Task: estimate the PBE result for Au3NbSe3S (R3m).
Answer: lattice parameter a 8.514 Å, c lattice constant 10.75 Å, calculated density 7.033 g/cm^3 and mean NN distance 2.475 Å

Q: What does PET-MAD-S 1.6 (machine-learned potential) give for LiAlPCl (No. 186)?
A: The ΔH_f is -0.3 eV atom⁻¹.

Q: What does PET-OMat-S (machine-learned potential) give for VFeNiSi (No. 119) (under 12 GPa pressure)?
A: The atomic volume is 11 Å^3/atom.

Q: What does PBE+D3(BJ) give for GaB₃N₂P₂ (No. 44)?
A: The ΔH_f is 0.0 eV atom⁻¹.